Relaxed structures from a DFT study of the reaction HF* → F* + H* on Si-terminated NbSi2(10-12) precovered with 16.3 F per nm²

They can include metastable forms and reference structures, such as a clean host or a free molecule. Learned potentials proposed many of the starting structures, and made any amorphous part.

A slab (F25Nb27Si60), relaxed in rev-vdW-DF2 with the first 45 atoms held:
112
Lattice="14.3393 0 0 -4.658 10.7008 0 0 0 22.5" pbc="T T F"
Si 10.837 1.617 6
Si 6.56 2.243 6.037
Si -0.275 5.184 6
Si 9.787 5.81 6.037
Si 2.952 8.751 6
Si -1.325 9.377 6.037
Si 13.782 0.504 6.487
Si 2.67 4.071 6.487
Si 5.897 7.638 6.487
Nb 8.364 0.541 6.881
Si 4.105 1.081 6.863
Nb 11.592 4.108 6.881
Si 7.332 4.648 6.863
Nb 0.479 7.674 6.881
Si 10.559 8.215 6.863
Nb 0.284 2.986 7.313
Nb 3.511 6.553 7.313
Nb 6.738 10.12 7.313
Nb 1.702 0.082 7.744
Nb 4.929 3.648 7.744
Nb 8.156 7.215 7.744
Si 9.119 3.031 7.763
Si -1.993 6.598 7.763
Si 1.234 10.165 7.763
Si 12.238 1.901 8.138
Si 1.126 5.468 8.138
Si 4.353 9.035 8.138
Si 6.803 2.023 8.588
Si 2.526 2.649 8.626
Si 10.03 5.59 8.588
Si 5.753 6.216 8.626
Si -1.082 9.157 8.588
Si 8.981 9.783 8.626
Si 9.748 0.911 9.076
Si -1.364 4.478 9.076
Si 1.863 8.045 9.076
Nb 4.331 0.947 9.47
Si 0.071 1.487 9.451
Nb 7.558 4.514 9.47
Si 3.298 5.054 9.451
Nb 10.785 8.081 9.47
Si 6.525 8.621 9.451
Nb 10.589 3.393 9.901
Nb -0.523 6.96 9.901
Nb 2.704 10.526 9.901
Nb 4.082 7.596 10.238
Nb 11.993 0.503 10.254
Nb 0.863 4.044 10.251
Si 5.104 3.413 10.378
Si 8.323 7.012 10.374
Si -2.766 10.533 10.362
Si 8.225 2.288 10.81
Si 11.44 5.864 10.768
Si 0.37 9.413 10.789
Si 12.845 3.02 11.113
Si 2.786 2.461 11.241
Si 6.026 6.016 11.204
Si 1.711 6.619 11.214
Si 9.241 9.62 11.249
Si 4.935 10.174 11.215
Si 5.787 1.322 11.678
Si 8.985 4.902 11.67
Si -2.118 8.433 11.678
Nb 0.359 1.4 11.969
Nb 3.476 4.954 12.025
Si 10.416 1.831 12.128
Si -0.753 5.399 12.075
Nb 6.74 8.551 12.054
Si 2.541 8.996 12.092
Nb 3.514 0.221 12.436
Nb 9.932 7.392 12.449
Nb 6.71 3.822 12.454
Si 4.546 7.286 12.716
Si 12.384 0.313 12.792
Si 1.115 3.852 12.809
Nb 8.047 0.742 12.95
Nb 11.221 4.329 12.872
Nb 0.064 7.864 12.91
F 1.373 0.221 13.592
F 4.554 3.748 13.609
F 7.844 7.353 13.592
Si 13.108 2.64 13.651
Si 3.982 2.159 14.161
Si 7.218 5.793 14.175
Si -3.891 9.34 14.193
Si 2.646 6.052 14.309
F 1.001 6.346 14.422
F 6.096 9.004 14.444
F 6.486 0.084 14.601
Si 8.083 3.236 14.646
F 9.706 3.639 14.618
Si 11.341 6.667 14.595
F -1.424 7.237 14.586
Si 0.239 10.295 14.615
Si 5.054 10.261 14.734
F 11.813 5.074 14.902
F 3.114 7.504 14.883
F 0.633 8.691 14.873
F 8.341 1.636 15.026
F 2.673 2.522 15.008
F 5.996 6.26 15.101
F 9.208 9.87 15.059
F -0.955 2.487 15.234
F 8.468 5.818 15.211
F 10.77 0.63 15.332
F 5.17 2.216 15.26
F -2.679 9.371 15.263
F 2.948 5.11 15.557
F 4.255 9.748 16.02
F 7.547 3.631 16.101
F 10.828 6.99 16.071
F -0.281 10.589 16.094
